First-principles data

Calculations on V_O with added N near the a-SiO2/a-InGaZnO4 interface (model 2) (0.5 Å into the amorphous InGaZnO4 from interface 1) with HSE06 (remark: one site in one model; one charge is only metastable; includes a wider rearrangement of the stack; an unsure charge correction; this method missed its lab check) yield a thermodynamic transition level ε(+4/+3) relative to the valence band maximum of amorphous InGaZnO4 of 3.96 eV.